DFT results

[HSE06 hybrid DFT] hexagonal La2O3 in P-3m1, N on O's site next to Zr on La's site, charge +3, spin 1/2, on the O site with 4 La at a mean 2.39 Å, about C1 symmetry, nucleus: La with 6 O at 2.33 to 2.74 Å and 1 N at 2.57 Å, 2.57 Å from the atom with the most spin (remark: the isotropic part lacks core polarization): smallest-magnitude principal value of the ¹³⁹La hyperfine tensor = -6.56 MHz, ¹³⁹La A-tensor principal component (intermediate in magnitude) = -10.6 MHz, eigenvalue of the ¹³⁹La hyperfine interaction tensor with the largest absolute value = -11.8 MHz